Calculated properties

Within HSE06, Si on Al's site next to Zr on Al's site in alpha-Al2O3 in R-3c (remark: some electrons of Si_Al–Zr_Al(-3) may be the host's own; some electrons of Si_Al–Zr_Al(-4) may be the host's own) is found to have a transition level ε(-3/-4) measured from the VBM of 7.73 eV and a transition level ε(-3/-4) measured down from the CBM of 0.38 eV.